First-principles data

orthorhombic Hf2ZrTiO8 in #25, at 5 GPa | optB88-vdW (remark: doubtful: the differences between the cells may be largely numerical noise or rounding) | hole effective mass (harmonic mean over directions) 1.176 m_0
SnZnS2, sheet, on the lattice of SnZnSe2 | PBEsol | hole effective mass (harmonic mean over directions) 1.149 m_0
SnPt2S2Te3Se, sheet, +2.4% uniaxial strain along a shortest lattice vector, other dimensions held | PBEsol | hole effective mass (harmonic mean over directions) 0.851 m_0 | E(ε) − E(0) 4.675 meV/atom | in-plane uniaxial stress (+ tensile, − compressive) 1.570 N/m
SiGe5N8 in Pm | PBEsol (remark: doubtful) | hole effective mass (harmonic mean over directions) 5.841 m_0
orthorhombic La2Sc2InGa2N7 in #44 | r²SCAN | hole effective mass (harmonic mean over directions) 0.787 m_0
NiAs-type BaO in P63/mmc, -0.8% uniaxial strain along [1-100] | vdW-DF | hole effective mass (harmonic mean over directions) 0.814 m_0 | E(ε) − E(0) 0.319 meV/atom | applied uniaxial stress (σ > 0 for tension) -0.594 GPa
TiO2-II in #60, +0.5% uniaxial strain along [001] | GFN1-xTB (tight binding) | hole effective mass (harmonic mean over directions) 1.145 m_0 | E(ε) − E(0) 0.162 meV/atom | applied uniaxial stress (σ > 0 for tension) 1.090 GPa [experiment: unstrained TiO2 (anatase, I41/amd): hole mass 0.8 m_e]
WMoSe4, sheet | rSCAN | hole effective mass (harmonic mean over directions) 0.513 m_0
rock-salt CaS in #225, -0.75% biaxial strain in the (001) plane | PBE+D3 | hole effective mass (harmonic mean over directions) 0.490 m_0 | E(ε) − E(0) 1.204 meV/atom | mean in-plane normal stress in the tension-positive convention -1.144 GPa
4H-GeC, +2% biaxial strain in the (0001) plane | LDA+SOC | hole effective mass (harmonic mean over directions) 0.397 m_0
monoclinic Si2GeO6 in #5 | GLLB-SC (remark: doubtful) | hole effective mass (harmonic mean over directions) 4.064 m_0
trigonal Mo4SSe7 in #156, +1% biaxial strain in the (0001) plane | r2SCAN+D3(BJ) | hole effective mass (harmonic mean over directions) 1.005 m_0 | E(ε) − E(0) 2.674 meV/atom | mean in-plane normal stress in the tension-positive convention 2.261 GPa
monoclinic NaSb in #14, -1.6% biaxial strain in the (100) plane | r2SCAN+rVV10 | hole effective mass (harmonic mean over directions) 0.850 m_0
monoclinic BiScN2 in #12 | PBE | hole effective mass (harmonic mean over directions) 0.393 m_0
orthorhombic GeZr2TiO8 in #25 | LDA (remark: doubtful) | hole effective mass (harmonic mean over directions) 1.404 m_0
orthorhombic Sn2HfSiO8 in #35 | LDA | hole effective mass (harmonic mean over directions) 1.645 m_0